Simulation summary

Task: estimate the ωB97M-V/C-PCM//B3LYP-D4 result for the aqueous oxidation of the Ge-Si bond of GeH3-SiH3 (a cluster model of SiGe) by H2O2 with F⁻ (3 further explicit waters, etchant at 1 mol/L, its parts already together, multistep oxidation) (remark: this method missed its lab check; ωB97M-V's barriers for Ge and SiGe are far above those from measured etch rates).
Answer: largest free energy barrier at 25 °C measured from the reactants or any preceding minimum 90.0 kJ mol⁻¹ and log10 of the reaction rate per bond in 1/s from the Eyring equation at 25 °C with the preassociated etchant complex at 1 M -3.0